DFT results

1. titanium mononitride in Fm-3m, No. 225, cadmium diffusion by exchange with a vacancy, substitutional on the N site, paired with a N vacancy, chemical potentials limited by the elemental phases or spontaneous vacancy formation, competing compounds neglected: r²SCAN (remark: this method missed its lab check; diffusion in real samples may be far faster) activation energy of diffusion with equilibrium vacancies, Ti-rich 3.26 eV, activation energy of diffusion with equilibrium vacancies, N-rich 5.47 eV
2. splitting of the Si–Si bond of the SiGe model cluster SiF3-Si(SiH3)2GeH3 on reaction with the F⁻ anion under aqueous conditions, 1 M etchant, 3 more waters treated explicitly, associative channel: PBE0-D3(BJ)/SMD//B3LYP-D4 (remark: this method missed its lab check; in ωB97M-V/SMD it lies below a neighboring minimum, so is no barrier from that side) G_rel of the 4th TS (2 hydrogen transfers, 25 °C, zero at separated reactants) 4.1 kJ/mol
3. rhombohedral YOF in R-3m, Au on Y's site: DD-RSH-CAM (remark: spin-orbit coupling matters here, and is left out; less sure for a partly filled d or f shell; the host's gap may be too wide) (0/1-) CTL above the VBM 3.88 eV, (0/1-) CTL below the CBM 4.64 eV, (1-/2-) CTL above the VBM 4.32 eV, (1-/2-) CTL below the CBM 4.20 eV, (2-/4-) CTL above the VBM 6.60 eV, (2-/4-) CTL below the CBM 1.92 eV
4. ZB gallium(III) arsenide, sulfur atom occupying an arsenic lattice site adjacent to a gallium-on-arsenic antisite, 0 charge state, S = 1/2, symmetry close to C1: DD-PBE0 on HSE06 geometries (remark: sensitive to the k-mesh) combined contribution of all arsenic atoms to the net spin magnetisation 0.42 electrons, combined contribution of all gallium atoms to the net spin magnetisation 0.58 electrons, combined contribution of all sulfur atoms to the net spin magnetisation 0.00 electrons
5. Mo3Si in Pm-3n, interstitial Cr: RPBE on r2SCAN geometries (remark: not checked against measurements) Cr defect formation energy (reference: elemental bulk Cr) 5.55 eV
6. wurtzite gallium(III) nitride, lithium atom occupying a gallium lattice site adjacent to a boron atom occupying a gallium lattice site, charge -1, C1 symmetry, local vibrational mode: the 7th highest of 9, in a phonon gap: r²SCAN (remark: its lab check passed, but had no case like this) Δω_harm (⁷Li → ⁶Li at the defect) 7.2 cm-1
7. amorphous In-Zn-O with In:Zn = 1:2, O atom (bonded to 2 In and 2 Zn; 2.72 Å from the defect) at two interstitial H from a split H2 (charge 0; as one H on metal and a hydroxyl; the metals nearest to either H are Zn at 1.6 Å, Zn at 2.4 Å, Zn at 2.4 Å, Zn at 2.5 Å and In at 2.6 Å): r²SCAN (remark: such values missed their lab check; a learned potential made the glass) ¹⁷O quadrupole coupling constant (C_Q) 2.68 MHz, electric field gradient asymmetry parameter 0.49
8. α-cristobalite SiO2(101) with 4.9 F per nm², ligand transfer F* + TiBr4 → Br* + TiFBr3, which hands Br to a top Si atom (originally bonded to 3 O and 1 F), 1.63 nm² cell: transition-state theory on rev-vdW-DF2//r2SCAN+rVV10 (remark: r2SCAN+rVV10 missed its lab check on barriers) log10 of the pseudo-first-order rate constant in s⁻¹ per free site, from the gas at 1 Torr and 150 °C -12.8, log10 of the pseudo-first-order rate constant in s⁻¹ per free site, from the gas at 1 Torr and 250 °C -10.3, log10 of the pseudo-first-order rate constant in s⁻¹ per free site, from the gas at 1 Torr and 350 °C -8.6, log10 of the surface reaction rate constant in s⁻¹ at 150 °C, from the adsorbed state -3.5, log10 of the surface reaction rate constant in s⁻¹ at 250 °C, from the adsorbed state -0.6, log10 of the surface reaction rate constant in s⁻¹ at 350 °C, from the adsorbed state 1.4
9. clean (100) surface of Cu, reaction Ti(NMe2)4 → Ti(NMe2)3* + NMe2* (dissociative adsorption), 1.01 nm² surface cell: rev-vdW-DF2//r2SCAN+rVV10 (remark: not checked against measurements) E_ads before reaction (negative = bound) -1.16 eV, overall reaction energy, from the separated reactants to the product -0.70 eV, reaction energy ΔE, separated reactants → product, at the most favorable site found -1.29 eV
10. gaseous NbCl4(OiPr), name: tetrachloro(isopropoxo)niobium: B2GP-PLYP-D3(BJ)//ωB97X-D3(BJ) (remark: not checked against measurements) ionisation energy (vertical) 10.41 eV, vertical first electron affinity 1.57 eV, AEA 2.58 eV, anion vertical electron detachment energy (VEDE) 2.82 eV
11. ordered Hf0.5Zr0.5O2 in Cmmm, No. 65, cobalt atom occupying a hafnium lattice site: r2SCAN with HSE06 band edges (remark: a further charge may be stable; this method missed its lab check) highest thermodynamically stable charge state 2 e, lowest thermodynamically stable charge state -3 e
12. aluminium antimonide in F-43m, No. 216, Be_Al at the Al core of the 30° Shockley partial dislocation, Burgers vector 1/6⟨112⟩, line along ⟨110⟩, glide plane (111), core structure: glide set, with its core atoms paired along the line, one defect per 17.5 Å of line: r²SCAN (remark: this method missed its lab check in Si; includes the potential of a charged line, which depends on the cell) binding energy to the dislocation (positive = attractive) at a Fermi level 0.14 eV above the VBM 0.85 eV, binding energy to the dislocation (positive = attractive) at a Fermi level 1 eV above the VBM -0.11 eV